With r2SCAN+SOC, we obtain for hexagonal NiSe (P63/mmc) a density of states within about 0.2 eV of the Fermi level of 0.570 states/eV per atom.

Calculations on CrCo2 (Cmcm, no. 63) (+1% biaxial strain in the (001) plane) with r2SCAN-L yield a density of states within about 0.2 eV of the Fermi level of 1.157 states/eV per atom.

With r²SCAN, we obtain for Mn5Co (P-62m) (+3% shear strain between [0001] and [11-20]) a density of states within about 0.2 eV of the Fermi level of 1.220 states/eV per atom, an energy relative to the unstrained cell of 4.259 meV/atom and a shear stress of 4.275 GPa.

Calculations on AuGaO2 (P63/mmc, no. 194) (on the lattice of AgGaO2) with PBEsol yield a density of states within about 0.2 eV of the Fermi level of 0.095 states/eV per atom.

Calculations on Co2RuNi2Al5 (P4mm) (-3% uniaxial strain along [001]) with r²SCAN yield a density of states within about 0.2 eV of the Fermi level of 0.326 states/eV per atom, a spin polarisation near the Fermi level of 13.28 % and a largest spin moment on one atom of 0.656 μB.

With WC, we obtain for Sc3PtAu2 (P4/mmm) a density of states within about 0.2 eV of the Fermi level of 0.730 states/eV per atom.

Calculations on TiTaRu2Ga4 (P4mm) (on the lattice of TiTaRu2Al4) with PBEsol yield a density of states within about 0.2 eV of the Fermi level of 0.682 states/eV per atom.

Calculations on Fe3Cu4 (R3) with HSE06 yield a density of states within about 0.2 eV of the Fermi level of 0.285 states/eV per atom, a spin polarisation near the Fermi level of -26.98 % and a largest spin moment on one atom of 3.118 μB.